Computed values

Q: What does PBEsol on r2SCAN geometries give for Bi_Mo substitutional defect in amorphous Mo<sub>2</sub>C (average over sites) (remark: not checked against measurements; a learned potential made the glass; some hops end in hardly any well; some hops differ from the host atom's; only 2 sites gave a value; sites were chosen for an easy hop of the host's atom)?
A: The ΔQ relative to Mo self-diffusion (ΔE<sub>m</sub> − E<sub>b</sub>, vacancy mechanism, E<sub>b</sub> > 0 for attraction) is -1.55 eV.